* Ta$_{2}$LiO$_{5}$ (Pmmn, no. 59), using the LiV$_{2}$O$_{5}$ cell parameters: DFT-LDA calculated energy gap 0.00 eV
* Fe$_{3}$NdB$_{4}$ (Pm, no. 6): DFT (PBE) calculated energy gap 0.00 eV
* AgPt (Pm, no. 6), using the AuAg cell parameters: DFT (PBEsol) calculated energy gap 0.00 eV
* WSeTe, sheet: WC calculated energy gap 1.47 eV
* NdMn2Si2 (I4/mmm), +2.25% uniaxial strain along [110], other dimensions held: DFT (PBEsol) calculated energy gap 0.00 eV
* wurtzite CdS (P63mc): PBE0 calculated energy gap 2.83 eV [measured: band gap = 2.5 eV (wurtzite)]
* InY$_{3}$O (Pm$\bar{3}$m, no. 221): DFT (PBEsol) calculated energy gap 0.00 eV
* GeTiO$_{4}$ (Cmmm, no. 65), using the GeSiO$_{4}$ cell parameters: PW91 calculated energy gap 1.60 eV